DFT results

Within r2SCAN+rVV10, the Au1 In2 Na1 (010) surface in Cmcm is found to have a surface energy σ of 0.65 J/m².
The (11-1) surface of Li5Mg2Ag5 in C2/m was studied in r²SCAN, where its surface energy σ equals 0.78 J/m².
Within r²SCAN, the Ag2 Ga1 In1 Te4 (110) surface in I4̄ is found to have a surface energy σ of 0.49 J/m².
Within r²SCAN, the (0001) surface of RhPd2Be3 in P-3m1 is found to have a surface energy σ of 2.44 J/m².
Within r²SCAN, the (0001) surface of AgVS2 in P63/mmc is found to have a surface energy σ of 0.71 J/m².
the Si1 Tc1 (211) surface in P2₁3 was studied in r²SCAN, where its surface energy σ equals 2.65 J/m².
The (100) surface of Y5HgTe4 in I4/m was studied in r2SCAN+rVV10, where its surface energy σ equals 0.87 J/m².
Within r2SCAN+rVV10, the (001) surface of α-GeSe in Pnma is found to have a surface energy σ of 0.35 J/m².